DFT results

Q: What does LDA give for Hf3 Mo1 N6 W1 Zr1 (space group R3) (remark: doubtful: it includes the strain energy of another functional's geometry)?
A: The alloy formation enthalpy from the R3 parent compounds Hf3ZrMo2N6 and Hf3ZrW2N6 is -1.652 meV/atom.